Task: estimate the r2SCAN+rVV10 result for triclinic C11H12CuMoN2O9P2 in P-1.
Answer: mean Bader basin volume (N) 12.5 Å³, mean Bader basin volume (H) 5.0 Å³, mean Bader basin volume (Cu) 10.2 Å³, mean Bader basin volume (Mo) 9.1 Å³, mean Bader basin volume (C) 10.6 Å³ and mean Bader basin volume (P) 3.4 Å³

Q: What does r2SCAN give for orthorhombic CrAl2 in Pnma?
A: The states at the Fermi level per eV per atom of its element (Cr 3d) is 0.69 and the states at the Fermi level per eV per atom of its element (Al 3p) is 0.22.